Computed values

TiMg6O8 (No. 225) / r2SCAN meta-GGA / shear elastic modulus 109 GPa / modulus of elasticity in tension 263 GPa
AlK3Sb2 (No. 72) / r2SCAN meta-GGA / shear elastic modulus 9 GPa / modulus of elasticity in tension 23 GPa
AlCuY (No. 189) / r2SCAN meta-GGA / shear elastic modulus 45 GPa / modulus of elasticity in tension 116 GPa
Ni3Zr2 (No. 63) / r2SCAN meta-GGA / shear elastic modulus 38 GPa / modulus of elasticity in tension 106 GPa
LiTcO4·3H2O (No. 186) / r2SCAN+rVV10 / shear elastic modulus 17 GPa / modulus of elasticity in tension 44 GPa
WMnYKO6 (No. 4) / r2SCAN+U / shear elastic modulus 56 GPa / modulus of elasticity in tension 145 GPa
Sn2MgO5 (No. 63) / r2SCAN meta-GGA / shear elastic modulus 67 GPa / modulus of elasticity in tension 175 GPa
NbSbTe (No. 12) / r2SCAN+rVV10 / shear elastic modulus 37 GPa / modulus of elasticity in tension 95 GPa